Computed values

1. GaAs in F-43m, Sb on As's site at the As core of the perfect 60° dislocation, Burgers vector 1/2⟨110⟩, line along ⟨110⟩, glide plane (111), core structure: glide set, with a 5/7 ring and a single period, one defect per 16.0 Å of line: r2SCAN (remark: this method missed its lab check in Si) binding energy to the dislocation in charge state 0 (positive = attractive) 0.38 eV
2. SiC in F-43m, substitutional V on the Si site at the Si-core 90° Shockley partial, Burgers vector 1/6⟨112⟩, line along ⟨110⟩, glide plane (111), core structure: glide set, with the double-period reconstruction, one defect per 12.3 Å of line: HSE06 on r2SCAN geometries (remark: the same calculation in r2SCAN missed its lab check in Si) segregation energy from the bulk (charge state +1) to the dislocation core (charge state 0), Fermi level at mid-gap, sign chosen so that positive means attraction 0.77 eV, binding energy to the dislocation in charge state +1 (positive = attractive) 0.61 eV, binding energy to the dislocation in charge state 0 (positive = attractive) 0.82 eV
3. InP in F-43m, copper on the indium sublattice at the P-core 30° Shockley partial dislocation, Burgers vector 1/6⟨112⟩, line along ⟨110⟩, glide plane (111), core structure: glide set, with its core atoms paired along the line, one defect per 16.7 Å of line: r2SCAN (remark: this method missed its lab check in Si; includes the potential of a charged line, which depends on the cell) defect–dislocation binding energy at E$_F$ = E$_V$ + 0.49 eV, positive for attraction 0.57 eV, defect–dislocation binding energy at E$_F$ = E$_V$ + 0.99 eV, positive for attraction 0.38 eV